Q: What does rev-vdW-DF2 give for O2 adsorbed on O-precovered Ru(0001) with 11.8 O atoms per nm² (1.02 nm² cell)?
A: The net Bader charge on the adsorbate is -0.76 e, the work function change on adsorption is 0.21 eV and the highest harmonic wavenumber of the adsorbate is 719 cm-1.

Q: What does rev-vdW-DF2 give for HCOO adsorbed on O-precovered Mo(110) with 6.2 O atoms per nm² (1.12 nm² cell)?
A: The net Bader charge on the adsorbate is -0.67 e, the work function change on adsorption is -0.33 eV and the highest harmonic wavenumber of the adsorbate is 2996 cm-1.

Q: What does r2SCAN+rVV10 give for HCl on Cl-functionalized α-cristobalite SiO2(101) (4.9 Cl per nm²) (coverage 0.61 per nm², intact)?
A: The net Bader charge on the adsorbate is -0.01 e and the vacuum level shift on adsorption is 0.05 eV.

Q: What does rev-vdW-DF2 give for atomic O on Rh(211)?
A: The net Bader charge on the adsorbate is -0.71 e, the work function change on adsorption (one adsorbate per 1.07 nm²) is 0.28 eV and the highest harmonic wavenumber of the adsorbate is 538 cm-1.